Computed values

When the gas-phase dissociative electron attachment e⁻ + MoCp(CO)(NO) → Mo(CO)(NO)⁻ + Cp is calculated with r2SCAN-D4//ωB97X-D3(BJ) (remark: not checked against measurements), the thermochemical threshold energy at 0 K is 3.05 eV.
We ran B2GP-PLYP-D3(BJ)//ωB97X-D3(BJ) on the gas-phase dissociative ionization e⁻ + tBuNH2 → tBu + NH2⁺ + 2 e⁻ (parent molecule: tert-butylamine) (remark: this method's mean absolute error is over its lab check's limit) and found that its thermochemical threshold energy at 0 K is 14.57 eV.
When fragmentation of a free GeCl molecule into the Ge⁻ anion and atomic chlorine upon electron capture is calculated with B2GP-PLYP-D3(BJ)//ωB97X-D3(BJ) (remark: not checked against measurements), the thermochemical threshold energy at 0 K is 2.87 eV.
We ran r2SCAN-D4//ωB97X-D3(BJ) on the gas-phase dissociative electron attachment e⁻ + Hf(NMe2)3(OMe) → Hf(NMe2)3⁻ + OCH3 (remark: not checked against measurements) and found that its thermochemical threshold energy at 0 K is 4.95 eV.
We ran r2SCAN-D4//ωB97X-D3(BJ) on the gas-phase dissociative ionization e⁻ + Ru(tBu-dad) → Ru⁺ + tBu-dad + 2 e⁻ (tBu-dad: 1,4-di-tert-butyl-1,4-diazabutadiene) (remark: not checked against measurements; a ground state's spin is unsure; an atom's spin-orbit lowering may be too small) and found that its thermochemical threshold energy at 0 K is 10.28 eV.
When the gas-phase dissociative electron attachment e⁻ + SiMe2(SMe) → SiMe2⁻ + SMe is calculated with ωB97M-V//ωB97X-D3(BJ) (remark: not checked against measurements), the thermochemical threshold energy at 0 K is 2.24 eV.
When the gas-phase electron-impact dissociative ionization ZrO(OH) + e⁻ → O⁺ + Zr(OH) + 2e⁻ is calculated with PBE0-D3(BJ)//ωB97X-D3(BJ) (remark: not checked against measurements), the thermochemical threshold energy at 0 K is 21.56 eV.
We ran PBE0-D3(BJ)//ωB97X-D3(BJ) on the gas-phase electron-impact dissociative ionization LaCl₂(SH) + e⁻ → Cl⁺ + LaCl(SH) + 2e⁻ (remark: not checked against measurements) and found that its thermochemical threshold energy at 0 K is 18.24 eV.
We ran ωB97M-V//ωB97X-D3(BJ) on ion-pair dissociation of gaseous Fe(C₆H₆) into Fe⁻ and C₆H₆⁺ by electron impact (remark: not checked against measurements; unsure, as CCSD(T) disagrees; spin-contaminated) and found that its thermochemical threshold energy at 0 K is 9.26 eV.
When the gas-phase electron-impact dissociative ionization NbO₂Cl + e⁻ → O⁺ + NbOCl + 2e⁻ is calculated with CCSD(T)//ωB97X-D3(BJ) (remark: not checked against measurements; a large triples correction), the thermochemical threshold energy at 0 K is 20.39 eV.
We ran B2GP-PLYP-D3(BJ)//ωB97X-D3(BJ) on the gas-phase dissociative electron attachment e⁻ + ZnEt2(thf) → ZnEt(thf) + C2H5⁻ (thf: tetrahydrofuran) (remark: not checked against measurements) and found that its thermochemical threshold energy at 0 K is 3.20 eV.
We ran r2SCAN-D4//ωB97X-D3(BJ) on the gas-phase dissociative electron attachment e⁻ + MoO2(acac) → MoO2⁻ + acac (acac: acetylacetonato) (remark: not checked against measurements) and found that its thermochemical threshold energy at 0 K is 3.19 eV.